Calculations on ordered Hf0.5Zr0.5B2 (Pmmm) with r2SCAN yield an optical dielectric constant (real part, 633 nm) of 3.1 and an imaginary part of the dielectric constant at a wavelength of 633 nm of 22.
Calculations on La2ScPd3Sn4 (P-4m2) with r2SCAN yield an optical dielectric constant (real part, 633 nm) of 0.82 and an imaginary part of the dielectric constant at a wavelength of 633 nm of 15.
Calculations on CrMnAl2 (P4mm) with r2SCAN yield an optical dielectric constant (real part, 633 nm) of 4.2 and an imaginary part of the dielectric constant at a wavelength of 633 nm of 24.
Calculations on YRuAl3 (Pm-3m) with r2SCAN yield an optical dielectric constant (real part, 633 nm) of 3.8 and an imaginary part of the dielectric constant at a wavelength of 633 nm of 18.
Calculations on Sc3WRu4 (R-3m) with r2SCAN yield an optical dielectric constant (real part, 633 nm) of 8.1 and an imaginary part of the dielectric constant at a wavelength of 633 nm of 31.
Calculations on MnFeZn2 (Cmmm) with r2SCAN yield an optical dielectric constant (real part, 633 nm) of -4.7 and an imaginary part of the dielectric constant at a wavelength of 633 nm of 15.
With r2SCAN, we obtain for PrPd2Ga (Pnma) an optical dielectric constant (real part, 633 nm) of -1.3 and an imaginary part of the dielectric constant at a wavelength of 633 nm of 17.
With r2SCAN, we obtain for TiPd2Zn (I4/mmm) an optical dielectric constant (real part, 633 nm) of 4.0 and an imaginary part of the dielectric constant at a wavelength of 633 nm of 25.
Calculations on Ti2AuAl2 (P4/mbm) with r2SCAN yield an optical dielectric constant (real part, 633 nm) of 3.1 and an imaginary part of the dielectric constant at a wavelength of 633 nm of 24.
Calculations on Ta2PtAl (Immm) with r2SCAN yield an optical dielectric constant (real part, 633 nm) of -1.8 and an imaginary part of the dielectric constant at a wavelength of 633 nm of 18.
Calculations on NiP (Pbca) with r2SCAN yield an optical dielectric constant (real part, 633 nm) of 2.6 and an imaginary part of the dielectric constant at a wavelength of 633 nm of 23.
With r2SCAN, we obtain for Hf3Al2 (P42/mnm) an optical dielectric constant (real part, 633 nm) of -0.42 and an imaginary part of the dielectric constant at a wavelength of 633 nm of 14.
With r2SCAN, we obtain for Ni9Sn2Te (P4/mmm) an optical dielectric constant (real part, 633 nm) of -11 and an imaginary part of the dielectric constant at a wavelength of 633 nm of 20.
Calculations on Ni2Cu3Zn2 (P-1) with r2SCAN yield an optical dielectric constant (real part, 633 nm) of -8.3 and an imaginary part of the dielectric constant at a wavelength of 633 nm of 16.
With r2SCAN, we obtain for RhPt3 (I4/mmm) an optical dielectric constant (real part, 633 nm) of -23 and an imaginary part of the dielectric constant at a wavelength of 633 nm of 26.
Calculations on Ca2MgAu4Si3 (P-4m2) with r2SCAN yield an optical dielectric constant (real part, 633 nm) of -3.4 and an imaginary part of the dielectric constant at a wavelength of 633 nm of 11.